AsCdNa [Pnma]
functional: DFT-LDA
remark: doubtful: it includes the strain energy of another functional's geometry
formation energy from the elements: -0.40 eV per atom

BiHfZr [I4mm]
functional: DFT (PBEsol)
formation energy from the elements: -0.28 eV per atom

Al12IrRh3 [Imm2]
functional: PET-MAD-S 1.6 (machine-learned potential)
formation energy from the elements: -0.72 eV per atom

MoNbS2Se2 [Cm], 2D sheet, layer count 1
functional: r2SCAN+D3(BJ)-ATM
formation energy from the elements: -0.94 eV per atom

Fe6Co6NiPd [Amm2]
functional: DFT (PBEsol)
formation energy from the elements: 0.04 eV per atom

scandium monogermanide [I41/amd]
functional: r2SCAN meta-GGA
formation energy from the elements: -0.89 eV per atom

niobium diphosphide [C2/m]
functional: HSE06 hybrid DFT
remark: doubtful: it includes the strain energy of another functional's geometry
formation energy from the elements: -0.82 eV per atom

HfNTi2 [Cmmm]
functional: r2SCAN meta-GGA
formation energy from the elements: -1.13 eV per atom